## gaseous Te(SiMe3)F⁺, doublet, cation of: fluoro(trimethylsilyl)tellurium
ωB97X-D3(BJ) results
Te-Si distance: 2.618 Å
Te-F distance: 1.871 Å
F-Te-Si angle: 92 degrees